First-principles data

Task: estimate the rev-vdW-DF2//r²SCAN+rVV10 result for HfCl<sub>4</sub>/Si(100)-(2×1)-Cl (one Cl bonded to each dimer atom) (coverage 0.85 per nm², intact) (remark: not checked against measurements).
Answer: adsorption energy (negative if bound) -0.29 eV

Task: estimate the GGA-PBEsol result for perovskite CaTiO3 with 2 La for Ca and 2 Al for Ti in 8 formula units (one quasi-random cell, stress-free, space group P1) (remark: not checked against measurements).
Answer: lowest zone-center optical phonon (40-atom cell, no LO-TO splitting) 68 cm-1 and highest zone-center optical phonon (40-atom cell, no LO-TO splitting) 800 cm-1

Q: What does r²SCAN+rVV10 give for the reaction Si2H6(g) → SiH3* + SiH3* (dissociative adsorption; SiH3 goes to the C atom and SiH3 to the Si atom) at an atom of a step's edge and a top atom bonded to it (bare Si and bare C) on stepped 4H-SiC(000-1) surface with bilayer steps, H-terminated except at the reaction site (2.62 nm² cell) (remark: other bonds change too; the product isn't quite the equation's)?
A: The zero-point correction to the reaction energy (from the separated reactants to the product) is 0.06 eV.

Q: What does r²SCAN+rVV10 give for polar orthorhombic (Pca21) ZrO2 with Al on 3.12% of the cation sites and Ta on 3.12% of the cation sites (stress-free, one quasi-random Zr30AlTaO64 cell, single domain, axis 1 the long one and 3 along the polarization as counted from fluorite) (remark: not checked against measurements)?
A: The piezoelectric constant e33 is -1.78 C/m², the piezoelectric constant e31 is -2.12 C/m², the piezoelectric constant e32 is -2.06 C/m², the piezoelectric constant e15 is -0.33 C/m² and the piezoelectric constant e24 is 0.80 C/m².